trigonal SnSi3C2Ge2 in P3m1 by AM05 → D(E) averaged from about 0.4 eV below to about 0.4 eV above E_F 0.111 states/eV per atom
alpha-TiAu, Al_Ti center, sublattice concentration 1/16 by DFT-PBEsol → ΔE_sub 0.20 eV